DFT results

Compound & Space group & Case & Functional & Remark & ΔE$_{f}$ [eV per atom] & lab value \\
\hline
H2TaNbSe6 & R3 & - & SevenNet-0 (machine-learned potential) & doubtful: it includes the strain energy of another functional's geometry & -0.3 & - \\
Cd4Sn3Pb & I-42m & - & PBE+D3 & doubtful: it includes the strain energy of another functional's geometry & 0.1 & - \\
TaFePtNi & P4mm & - & DFT-PBEsol & doubtful: it includes the strain energy of another functional's geometry & -0.2 & - \\
BaCa$_{2}$PbO & P4/mmm & - & RPBE & - & -1.3 & - \\
PbSi & F$\bar{4}$3m & - & DFT-r2SCAN & doubtful: it includes the strain energy of another functional's geometry & 0.4 & - \\
AuAlNBr & R3m & - & PBE+D3(BJ) & - & 0.3 & - \\
Li$_{2}$BaSrBr$_{6}$ & P4/mmm & - & DFT-PBEsol & - & -1.9 & - \\
Nb2TaN3 & P-6m2 & - & DFT-r2SCAN & - & -1.4 & - \\
Sr2TiIrS6 & I4/m & - & PW91 & - & -1.3 & - \\
Au$_{2}$GaBC$_{2}$ & P$\bar{6}$m2 & - & DFT-PBEsol & doubtful & 1.1 & - \\
BaHfGe$_{2}$O$_{7}$ & Imma & - & SevenNet-l3i5+D3(BJ) (machine-learned potential) & - & -2.4 & - \\
TlSbHf$_{2}$O$_{6}$ & Amm2 & - & DFT-PBE & doubtful: it includes the strain energy of another functional's geometry & -2.5 & - \\
Mg$_{3}$Zn$_{5}$Te$_{8}$ & Pm & - & DFT-r2SCAN & - & -0.7 & - \\
YZrFe$_{2}$Co$_{2}$ & Imm2 & - & DFT-PBE & - & -0.2 & - \\
In$_{4}$N$_{3}$Sb & P3m1 & - & LAK & doubtful: it includes the strain energy of another functional's geometry & 0.0 & - \\
Ta3CrO8 & Immm & - & DFT-PBE & - & -2.6 & - \\
4H-GeC & - & initial space group P63mc & r2SCAN+rVV10 & - & 0.3 & - \\
CdTiN$_{2}$ & R$\bar{3}$m & - & PET-OMat-S (machine-learned potential) & - & -0.6 & - \\
ZnMn$_{2}$Te$_{3}$ & P$\bar{3}$m1 & - & DFT-PBEsol & doubtful: it includes the strain energy of another functional's geometry & 0.0 & - \\
GeSb$_{2}$Te$_{4}$ & I$\bar{4}$m2 & - & DFT-PBEsol & - & 0.0 & GeSb2Te4 (phase not stated): formation enthalpy = -92 kJ/mol \\
Bi2Sr2MgCu2O8 & I4/mmm & - & PBE+D3 & doubtful: it includes the strain energy of another functional's geometry & -1.6 & - \\
YScGa$_{2}$N$_{4}$ & R$\bar{3}$m & - & DFT (LDA) & - & -1.2 & - \\
Sr$_{2}$HfSnO$_{6}$ & I4/m & - & DFT-r2SCAN & doubtful: it includes the strain energy of another functional's geometry & -3.1 & - \\
AlB$_{2}$N$_{2}$P & Amm2 & - & r2SCAN+rVV10 & - & -0.5 & - \\